Compound  Space group  System  Functional  Remark  Average electron effective mass [m₀]  observed
monoclinic BeP2  P2_1/c  at p = 5 GPa  mBJ  doubtful  0.48  -
trigonal ScGe2SbTe5  P3m1  -  r²SCAN+rVV10  -  0.33  -
SbSeI  P63mc  -  r²SCAN+D3(BJ)  -  2.70  -
monoclinic AgAuGa2O4  C2  -  rev-vdW-DF2  -  0.46  -
hexagonal CaLiAs  P-6m2  -  AM05  doubtful: the gap is so narrow that the bands may be inverted  0.60  -
rhombohedral Lu8O8H7F  R3m  at p = 20 GPa  r²SCAN+SOC  -  0.85  -
cubic Ag2Se  Pn-3m  -  TM  -  0.28  Ag2Se (P212121): electron mass = 0.19 m_e (in equilibrium with silver)
monoclinic C3HClTe3  P2_1/c  -  r²SCAN+D3(BJ)  -  1.41  -
orthorhombic MgZn5S6  C222  -1% axial strain in the [001] direction  AM05  -  0.18  -
tetragonal BaLa2Nb2O9  I4/mmm  -1% axial strain in the [100] direction  GGA-PBEsol  -  0.41  -
monoclinic ZrPt2Se6  C2/m  (001) in-plane biaxial strain of -2.4%  r²SCAN+D3(BJ)  doubtful  0.44  -
dimorphite (As4S3)  -  +1% equibiaxial strain in (001), other strain components zero  rev-vdW-DF2  -  0.83  -